Simulation summary

Formula; Space group; System; Method; Remark; Result
otherwise H-covered 3C-SiC(001)-2×1; -; reaction H(g) + CH3* → CH2* + H2(g) (abstraction by a radical) at a surface Si atom, co-adsorbed H on an adjacent Si, slab supercell with 1.52 nm² surface area per side; rev-vdW-DF2//r2SCAN+rVV10; "r2SCAN+rVV10 missed its lab check on barriers; a lower path may exist; the surface has already gained unpaired spins"; Ea (relative to the adsorbed state) 0.79 eV
bare Co(0001); -; "C atom (bonded to 2 H and 2 C; one of 2 alike) of intact adsorbed tricarbonyl(1,3-cyclohexadiene)ruthenium, coverage 1.19 per nm²"; r2SCAN on r2SCAN+rVV10 geometries; "the hole is probably overscreened in this small cell; a charge-transfer final state, so the main line may lie higher"; "final-state partial charge on C from Bader analysis, including the charge of the core hole -1.07 e; number of electrons gained by the adsorbate on core-hole formation from Bader analysis, which overestimates the charge transfer 0.79"
CH3 adsorbates on η2-CuAl(001) with Al/Cu termination, b < c < a axis convention; -; A = 1.23 nm²; r2SCAN+rVV10//rev-vdW-DF2; "not checked against measurements; the surface itself rearranges"; integral adsorption energy per adsorbate at 9.7 nm⁻² (negative if bound) -1.75 eV
an extra W atom in amorphous LaAlO3; -; charge +6, Fermi level at mid-gap, mean over cells' lowest sites; r2SCAN+rVV10 on r2SCAN geometries; "not checked against measurements; a learned potential made the glass"; "insertion energy relative to bulk W 1.78 eV; dissolution energy with respect to a free W atom -6.57 eV"
a free-standing (111) film of 6 cation layers cut from polar orthorhombic (Pca21) HfO2; -; polar axis c, with 1 × (OH⁻ added on the positive face and H⁺ added on the negative face), doped with 2 Y for Hf and 1 O vacancy per 45 Å² cell, dopants in the middle layers; r2SCAN on r2SCAN+rVV10 geometries; "not checked against measurements; sensitive to the arrangement of H; its sign can depend on which middle layer the dopants took"; change in vacuum-level discontinuity on dopant incorporation (surface with positive polarization charge minus surface with negative polarization charge) 0.02 eV
Si DB (back bonds: 2 Si, 1 O) + Br near the HfO2/Si(001) interface; -; 0.5 Å deep in Si, interface 1, top HfO2/Si(001) interface; HSE06; "one site in one model; the site was built around H, so may be tight; a lower structure may be missing; the passivant also bonds to other atoms; not checked against measurements"; "energy gain on capture of a free Br atom (positive if bound) without change of the charge state 0 2.92 eV; dissociation energy to release a free Br atom with the Fermi level at the VBM of Si (positive if bound) 2.63 eV; energy gained on binding a free bromine atom when the Fermi level lies at silicon mid-gap 2.92 eV; dissociation energy to release a free Br atom with the Fermi level at the CBM of Si (positive if bound) 2.82 eV"
β-Si3N4(0001) surface terminated with 6.0 OH and 6.0 NH per nm²; -; band of the bend of OH bonded to Si (3 modes per cell) at the reacting site after the step O-H* + Hf(NMe2)4 → O-Hf(NMe2)3* + HNMe2, simulation cell of 1.5 nm²; PBEsol; "not checked against measurements; the product may have lower forms"; infrared band strength per cell for out-of-plane polarisation 77 km/mol
amorphous In-Ga oxide (In:Ga = 2:1); -; In atom (bonded to 6 O at 2.06 to 2.30 Å) (the lower in coupling of 2 such), defect-free, quenched sample 7; HSE06 on r2SCAN geometries; "such values missed their lab check, which had only other elements; a learned potential made the glass"; ¹¹⁵In nuclear quadrupole coupling constant (C_Q) -245 MHz
Ni3Si; Pm-3m; molybdenum dopant on a silicon site (Mo_Si); RPBE on r2SCAN geometries; not checked against measurements; Mo impurity formation energy, referenced to bulk Mo and bulk Si 1.82 eV
Ti2N; P42/mnm; vanadium dopant on a titanium site; PBEsol on r2SCAN geometries; not checked against measurements; V impurity formation energy, referenced to bulk V and bulk Ti 0.64 eV
amorphous In-Zn-O with In:Zn = 1:1; -; O atom (bonded to 1 In and 3 Zn at 1.95 to 2.14 Å), undefected host, quenched structure no. 7; r²SCAN; "such values missed their lab check; a learned potential made the glass"; "¹⁷O quadrupolar coupling constant C_Q -2.99 MHz; electric field gradient asymmetry parameter 0.38"
the first transition state in the aqueous cleavage of the Ge-O bond of Ge(OH)-OGeOH (a cluster model of GeO) by OH⁻; -; "3 further explicit waters, etchant at 1 mol/L, associative path; at this point: Ge-O forms and H transfer"; ωB97M-V/SMD//B3LYP-D4; -; "Ge-O WBO (bond to leaving group) 0.91; intrinsic atomic orbital partial charge on the central germanium atom 0.88 e; IAO charge on the leaving O -0.92 e; WBI(Ge–O, forming) 0.04"
(100)-oriented orthorhombic Hf0.5Zr0.5O2 on amorphous SiO2; -; "added Al atom (bonded to 4 O at 1.75 to 1.85 Å; 0.9 Å into the orthorhombic Hf0.5Zr0.5O2 from the interface) at an O vacancy with 2 Al in place of Zr and Hf beside it (charge 0; 1.2 Å into the orthorhombic Hf0.5Zr0.5O2 from the interface) in a stack"; r2SCAN ΔSCF on HSE06 geometries; "atoms' shifts narrowly missed their lab check; one small model of the interface; the alloy is an ordered stand-in"; core-level Al 2p binding energy (from the valence band maximum of orthorhombic Hf0.5Zr0.5O2, calibrated to one measured line) 72.47 eV
antipolar o-ZrO2 (010) film (Pbca, freestanding, 6 cation layers thick); -; orientation given for a 10.1 × 5.3 × 5.1 Å bulk cell, each surface carrying 5 adsorbed H2O per 51 Å²; one-shot HSE06 on r2SCAN+rVV10 orbitals and geometries; "the same calculation in r2SCAN+rVV10 missed its lab check; the bare film is only metastable"; adsorption energy per H2O relative to the bare film (negative if favorable) -1.063 eV
α-cristobalite SiO2(101) with 4.9 single silanols per nm²; -; "band of the bend of OH bonded to Si (mixed with the Si-O stretch of OH bonded to Si; the lower in wavenumber of 2 such; 3 modes per cell) at the reacting site after the step O-H* + Hf(OiPr)4 → O-Hf(OiPr)3* + iPrOH, 1.6 nm² cell"; PBEsol; "such values missed their lab check in r2SCAN+rVV10; another conformer than in r2SCAN+rVV10; the product may have lower forms"; intensity-weighted mean harmonic frequency 868 1/cm
lone Sn adatom on stepped Ru(0001) at the B step (triangular microfacet); -; -; transition-state theory on r2SCAN+rVV10 with PBEsol's prefactor; "this method missed its lab check on barriers; the program warned about an electronic state; the slab's magnetism may be an artefact"; "rate constant k(25 °C) per path for descent of the step by hopping 780 s⁻¹; rate constant k(100 °C) per path for descent of the step by hopping 52000 s⁻¹; rate constant k(250 °C) per path for descent of the step by hopping 6.3e+06 s⁻¹; rate constant k(400 °C) per path for descent of the step by hopping 8.9e+07 s⁻¹"